[PET-OMat-S (machine-learned potential)] SrMgAgSn2 (I-4m2, no. 119): V/N = 27.1 Å³/atom